Task: estimate the TM result for AlCr8 [C2/m].
Answer: energy of formation 0.02 eV per atom

Task: estimate the LDA result for CGeSi6Sn4 [P1].
Answer: density of states within about 0.4 eV of the Fermi level 0.083 states/eV per atom

Task: estimate the r²SCAN result for AuPd2Pt [P4/mmm].
Answer: energy of formation -0.05 eV per atom

Q: What does BLYP give for Co3Mo5Ni2 [Cm] (pressurized to 10 GPa)?
A: The density of states within about 0.2 eV of the Fermi level is 1.087 states/eV per atom.

Q: What does SevenNet-l3i5 (machine-learned potential) give for AlO6ScTi2 [R3]?
A: The volume is 10.5 Å³ per atom.

Task: estimate the SevenNet-0 (machine-learned potential) result for Gd3MgO [R-3m].
Answer: bulk modulus 57 GPa

Task: estimate the CHGNet 0.3.0 (machine-learned potential) result for Cs3Rb2CuBiSb [R3m].
Answer: volume 43.2 Å³ per atom

Q: What does MACE-MPA-0 (machine-learned potential) give for AgCa2S4Sb [Imma] (62% unlike-species pairs, Imma ordering)?
A: The transverse speed of sound in a polycrystal is 2.386 km/s and the elastic Debye temperature is 282.5 K.

Q: What does HSEsol give for Ba2CoPtSb2 [P-6m2]?
A: The net moment is 0.37 μB per atom.

Task: estimate the HSE06 result for L10 FeNi ([100], [001] shear strain component = +3.38%).
Answer: net moment 1.80 μB per atom
In experiments on unstrained Fe0.5Ni0.5 (alloy, Fm-3m), the saturation moment per atom is 1.56 μB (single crystal, 300 K, disordered, volume magnetization).

Q: What does GAM give for AgAuCdS4Si [I-4]?
A: The mean electron mass is 0.19 electron masses.

Q: What does GGA-PBEsol give for NbO6V2 [P42/mnm]?
A: The density of states within about 0.4 eV of the Fermi level is 0.507 states/eV per atom, the spin polarisation near the Fermi level is 86.02 % and the largest spin moment on one atom is 1.344 μB.

Q: What does GGA-PBEsol give for FO4SeTl3 [I4/mcm]?
A: The energy of formation is -1.01 eV per atom.

Q: What does optPBE-vdW give for Cs2HgSe2 [C2/m]?
A: The energy of formation is -0.91 eV per atom.

Q: What does r²SCAN give for BaIrO6Si [P312]?
A: The volume is 13.9 Å³ per atom.

Task: estimate the MACE-MPA-0 (machine-learned potential) result for Al4Sb2SeSn [I-42m] (at the lattice parameters of Ga4SnSb2Se).
Answer: elastic constant C44 26.38 GPa, Poisson's ratio (Hill average) 0.313, longitudinal speed of sound in a polycrystal 4.461 km/s, transverse speed of sound in a polycrystal 2.328 km/s and elastic Debye temperature 252.8 K